Calculated properties

Compound & System & Method & Remark & N 1s binding energy (referenced to the vacuum level of the adsorbate-free surface, calibrated to one measured line) [eV] \\
\hline
amorphous SiO$_{2}$ with a surface fluorine density of 4.1 nm⁻² & N atom (bonded to 2 C and Hf; N-C 1.44 to 1.46 Å, N-Hf 2.03 Å) of intact adsorbed HfCp(NMe2)3, at a coverage of 0.69/nm² & PBEsol ΔSCF on r²SCAN+rVV10 geometries & its lab check passed, but had no case like this; one small patch, and a learned potential made the glass; the surface is metastable, as it has a lower form & 403.77 \\